[the study of adsorption in HSE06+D4 (starting from r2SCAN's structures)] (010) CrBaN2 surface (Cmce, #64): adsorption energy of chlorine from HSE06 with the D4 dispersion correction = -2.53 eV